| crystal | case | method | remark | result |
|---|---|---|---|---|
| bare (0001)-oriented β-Si$_3$N$_4$ surface | Cl atom (bonded to Al, and to Si of the surface; one of 2 alike) of intact adsorbed AlCl3, surface coverage 0.67 nm⁻² | r²SCAN+rVV10 | the surface is metastable, as it has a lower form; at best metastable, as a reacted form is lower | bond length Cl-Al 2.36 Å; bond length Cl-Si (to the surface) 2.17 Å; height above the adsorbate-free surface's top heavy atom 1.7 Å |
| pristine AlN (10$\bar{1}$0) facet | Cl atom (bonded to Al of the surface) of reacted SiCl4 (split into Cl3Si (on Al and N) and Cl (on Al)), surface coverage 1.08 nm⁻² | r²SCAN+rVV10 | other products may be lower | bond length Cl-Al (to the surface) 2.14 Å; height above the adsorbate-free surface's top heavy atom 2.1 Å |
| bare RuAl(110) | Cl atom (bonded to Al and 2 Ru of the surface) of reacted TaCl5 (split into Cl4Ta (on Al and Ru) and Cl (on Al and Ru)), coverage 1.00 per nm² | r²SCAN+rVV10 | other products may be lower | bond length Cl-Al (to the surface) 2.42 Å; shortest bond length Cl-Ru (to the surface) 2.46 Å; longest bond length Cl-Ru (to the surface) 2.48 Å; height above the adsorbate-free surface's top heavy atom 1.9 Å |
| pristine TiN (100) facet | Cl atom (bonded to Al, and to Ti of the surface) of intact adsorbed AlMe2Cl, surface coverage 0.86 nm⁻² | r²SCAN+rVV10 | - | bond length Cl-Al 2.23 Å; bond length Cl-Ti (to the surface) 2.63 Å; height above the adsorbate-free surface's top heavy atom 2.5 Å |
| bare NiAl(110) | Cl atom (bonded to Al and 2 Ni of the surface) of adsorbed atomic Cl, coverage 1.08 per nm² | r²SCAN+rVV10 | - | bond length Cl-Al (to the surface) 2.31 Å; bond length Cl-Ni (to the surface) 2.46 Å; height above the adsorbate-free surface's top heavy atom 1.7 Å |
| bare amorphous Al2O3 | Cl atom (bonded to Al of the surface) of reacted HCl (split into Cl (on Al) and H (on O)), coverage 0.90 per nm² | r²SCAN+rVV10 | one small patch, and a learned potential made the glass; other products may be lower | bond length Cl-Al (to the surface) 2.12 Å; height above the adsorbate-free surface's top heavy atom 1.9 Å |
| pristine (010) facet of Pnma NiSi (smallest lattice constant b) | Cl atom (in CH3AlCl; bonded to Al, and to Ni of the surface) of reacted AlMe2Cl (split into CH3AlCl (on Ni and Si) and CH3 (on Si)), surface coverage 0.89 nm⁻² | r²SCAN+rVV10 | the thin slab distorts; the surface is metastable, as it has a lower form; other products may be lower | bond length Cl-Al 2.21 Å; bond length Cl-Ni (to the surface) 2.43 Å; height above the adsorbate-free surface's top heavy atom 2.5 Å |
| clean Rh(111) | Cl atom (bonded to Al, and to Rh of the surface) of intact adsorbed AlMeCl2, surface coverage 1.01 nm⁻² | r²SCAN+rVV10 | - | bond length Cl-Al 2.24 Å; bond length Cl-Rh (to the surface) 2.45 Å; height above the adsorbate-free surface's top heavy atom 2.5 Å |